Simulation summary

With r2SCAN+rVV10, we obtain for Si_N (site 6 of 6) in Al1 Ga1 N2 [P3m1] (1 out of 24) a ΔE_sub of 7.04 eV.
With SevenNet-l3i5 (machine-learned potential), we obtain for Ge_Ga (next to 2 As and 2 Sb) in As1 Ga3 Sb2 [Imm2] (1 out of 15) a ΔE_sub of 0.80 eV.
Calculations on Sb_Se (site 3 of 4) in Hf1 Se4 Ti1 [Pc] (1 out of 16) with PET-MAD-S 1.6 (machine-learned potential) yield a ΔE_sub of 2.04 eV.
Calculations on Sb_Te in Ge1 Se1 Sn1 Te1 [R3m] (1 out of 7) with optB88-vdW (remark: doubtful: it relaxed to a cell whose proportions differ from the given one's by over 8%) yield a ΔE_sub of 0.97 eV.
With MACE-MPA-0 (machine-learned potential), we obtain for Sb_Sn in stannite-type Cu₂CdSnSe₄ (1 out of 4) a ΔE_sub of 0.89 eV.
Calculations on Mn_Sn in Ge1 Sn1 [P3m1] (1 out of 18) with DFT (PBE) (remark: doubtful) yield a ΔE_sub of 1.35 eV.
Calculations on Nb substituting for Hf (site 2 of 4) in Hf2SSeTe2 [P3m1] (1 in 12) with PET-OMAD-S (machine-learned potential) (remark: doubtful: it includes the strain energy of another functional's geometry) yield a ΔE_sub of 1.23 eV.
With DFT (PBEsol), we obtain for Al_Hg (next to 1 S and 3 Se) in Hg2 S1 Se1 [P3m1] (1 out of 16) a ΔE_sub of -1.29 eV.